Simulation summary

formula, space group, method, states at the Fermi level [per eV per atom]
rhombohedral Rh3Al4, "R-3m, no. 166", DFT-r2SCAN, 0.48
YPt4Ga2Al, R-3m, DFT-r2SCAN, 0.22